{"compound": "Zr2Cr3Si", "space_group": "Cmcm", "method": "r2SCAN meta-GGA", "states at the Fermi level [per eV per atom]": 0.69}
{"compound": "Hf2Si", "space_group": "I4/mcm", "method": "r2SCAN meta-GGA", "states at the Fermi level [per eV per atom]": 0.38}
{"compound": "YAgAu2", "space_group": "Fm-3m", "method": "r2SCAN meta-GGA", "states at the Fermi level [per eV per atom]": 0.49}
{"compound": "ZrTi4In", "space_group": "Cmmm", "method": "r2SCAN meta-GGA", "states at the Fermi level [per eV per atom]": 0.92}
{"compound": "Rh5IrB4", "space_group": "C2/m", "method": "r2SCAN meta-GGA", "states at the Fermi level [per eV per atom]": 0.47}
{"compound": "VRhB3", "space_group": "Cmcm", "method": "r2SCAN meta-GGA", "states at the Fermi level [per eV per atom]": 0.30}
{"compound": "Y3SeO7", "space_group": "C2221", "method": "r2SCAN meta-GGA", "states at the Fermi level [per eV per atom]": 0.15}
{"compound": "MgIrSi", "space_group": "Pnma", "method": "r2SCAN meta-GGA", "states at the Fermi level [per eV per atom]": 0.35}
{"compound": "Y8CuGe5", "space_group": "I-4", "method": "r2SCAN meta-GGA", "states at the Fermi level [per eV per atom]": 0.43}
{"compound": "TiNi6Cu", "space_group": "P4/mmm", "method": "r2SCAN meta-GGA", "states at the Fermi level [per eV per atom]": 0.79}
{"compound": "YPtGa", "space_group": "Pnma", "method": "r2SCAN meta-GGA", "states at the Fermi level [per eV per atom]": 0.52}
{"compound": "TaNbW4Mo2", "space_group": "P-4m2", "method": "r2SCAN meta-GGA", "states at the Fermi level [per eV per atom]": 0.42}
{"compound": "BaSrPd", "space_group": "Imma", "method": "r2SCAN meta-GGA", "states at the Fermi level [per eV per atom]": 0.57}
{"compound": "Ca2FePt3Si4", "space_group": "P-4m2", "method": "r2SCAN meta-GGA", "states at the Fermi level [per eV per atom]": 0.37}
{"compound": "TiV5Au2", "space_group": "P-4m2", "method": "r2SCAN meta-GGA", "states at the Fermi level [per eV per atom]": 0.91}
{"compound": "Pd12CuAu3", "space_group": "P4/mmm", "method": "r2SCAN meta-GGA", "states at the Fermi level [per eV per atom]": 1.07}
{"compound": "In7GaBi4", "space_group": "C2/m", "method": "r²SCAN+rVV10", "states at the Fermi level [per eV per atom]": 0.42}
{"compound": "CaY3Fe", "space_group": "Pm-3m", "method": "r2SCAN meta-GGA", "states at the Fermi level [per eV per atom]": 0.79}
{"compound": "CaCoAs2", "space_group": "P4/nmm", "method": "r2SCAN meta-GGA", "states at the Fermi level [per eV per atom]": 0.45}
{"compound": "YMnS3", "space_group": "Pnma", "method": "r2SCAN meta-GGA", "states at the Fermi level [per eV per atom]": 0.15}
{"compound": "Ni5As", "space_group": "C2/m", "method": "r2SCAN meta-GGA", "states at the Fermi level [per eV per atom]": 1.05}
{"compound": "BaYbCdSbP", "space_group": "Cmc21", "method": "r²SCAN+rVV10", "states at the Fermi level [per eV per atom]": 0.18}
{"compound": "TiAgZn2", "space_group": "P4/mmm", "method": "r2SCAN meta-GGA", "states at the Fermi level [per eV per atom]": 0.37}
{"compound": "TiTa5", "space_group": "Cmmm", "method": "r2SCAN meta-GGA", "states at the Fermi level [per eV per atom]": 1.30}
{"compound": "V2RhPt9", "space_group": "P4/mmm", "method": "r2SCAN meta-GGA", "states at the Fermi level [per eV per atom]": 1.08}
{"compound": "NiZnGa4", "space_group": "P4/mcc", "method": "r2SCAN meta-GGA", "states at the Fermi level [per eV per atom]": 0.35}
{"compound": "La2PdPt3Zn4", "space_group": "P-4m2", "method": "r2SCAN meta-GGA", "states at the Fermi level [per eV per atom]": 0.42}
{"compound": "Co2Ni5Pd", "space_group": "Pbam", "method": "r2SCAN meta-GGA", "states at the Fermi level [per eV per atom]": 1.27}
{"compound": "Sc2ZrZn9", "space_group": "R-3m", "method": "r2SCAN meta-GGA", "states at the Fermi level [per eV per atom]": 0.53}
{"compound": "Sr6AgAu2N", "space_group": "P21/c", "method": "r2SCAN meta-GGA", "states at the Fermi level [per eV per atom]": 0.53}
{"compound": "CaLaIr2Ga", "space_group": "Imm2", "method": "r2SCAN meta-GGA", "states at the Fermi level [per eV per atom]": 0.56}
{"compound": "Hf2Ti4C3S3", "space_group": "C2/c", "method": "r2SCAN meta-GGA", "states at the Fermi level [per eV per atom]": 0.23}